Computed values

orthorhombic Y$_2$GaSi$_3$ [Imm2] by r2SCAN meta-GGA → perceptual lightness L* 79, a* 0.00, b* coordinate in CIELAB colour space 4, CIELAB chroma 4
La3NTeSe [P21/m] by r2SCAN+rVV10 → perceptual lightness L* 49, a* -5, b* coordinate in CIELAB colour space -7, CIELAB chroma 9
rhombohedral Lu$_2$Zn$_{17}$ [R-3m] by r2SCAN meta-GGA → shortest Zn–Zn distance 2.49 Å, minimum lutetium–zinc bond distance d$_{min}$ 3.03 Å
cubic HfTiMoNi [F-43m] by r2SCAN meta-GGA → wavelength of the reflectance dip 470 nm, reflectance at the dip 47 %